At the DFT-PBEsol level, an As(Te) center in Fr2ZnTe2 in C2/c (on 1 of 12 sublattice sites) shows a substitution energy E_sub of 1.91 eV.